Simulation summary

[r2SCAN+rVV10] PrRh2IrB2 (Cmmm, #65) (remark: 4f moments left out): magnetic moment = 0.00 μB per atom
[r2SCAN+rVV10] Cs2TeSe4 (C2/m, #12): electron effective mass = 0.55 electron masses